Calculated properties

With r2SCAN+rVV10, we obtain for AlRbS2 (I-42d) a ΔEf of -1.47 eV/atom.
With DFT (r2SCAN), we obtain for Re3N (P-6m2) (no spin) a ΔEf of -0.10 eV/atom.
With HSEsol, we obtain for BeZnSe2 (I-42d) a ΔEf of -0.90 eV/atom.
Calculations on Eu2NI (R-3m) with DFT (r2SCAN) yield a ΔEf of -1.39 eV/atom.
With DFT (r2SCAN), we obtain for WTlLiO4 (F-43m) a ΔEf of -2.03 eV/atom.
With DFT (r2SCAN), we obtain for NaSiO5As (C2/c) a ΔEf of -2.07 eV/atom.
With r2SCAN+U+rVV10, we obtain for LiGe2VO6 (C2/c) a ΔEf of -2.15 eV/atom.
Calculations on Ag3FrS2 (P-3m1) with HSEsol yield a ΔEf of -0.48 eV/atom.
Calculations on orthorhombic InLaO3 with DFT (PBE) yield a ΔEf of -2.48 eV/atom.
With DFT (r2SCAN), we obtain for HgMgBi2S5 (C2/m) a ΔEf of -0.64 eV/atom.
Calculations on Al3Ga2V11 (P-4m2) with DFT (PBE) yield a ΔEf of -0.18 eV/atom.
With DFT (PBE), we obtain for Dy2PdPt3In2 (P-4m2) a ΔEf of -0.89 eV/atom.
With r2SCAN+rVV10, we obtain for NaLiGeS3 (Cc) a ΔEf of -0.96 eV/atom.
With r2SCANh, we obtain for HgNa2O2 (Fddd) a ΔEf of -1.13 eV/atom.
With DFT (r2SCAN), we obtain for Cu2Mg2AsP (P2_1/m) a ΔEf of -0.47 eV/atom.
With DFT (r2SCAN), we obtain for Re8Mo3K5O31 (Amm2) a ΔEf of -1.93 eV/atom.